Simulation summary

Formula	Symmetry	Theory	Energy difference ΔE with respect to the C2221 ordered configuration [meV atom⁻¹]
Ga₂AlN₃ (gallium aluminum nitride)	F222, orthorhombic	RPA@r2SCAN	0.570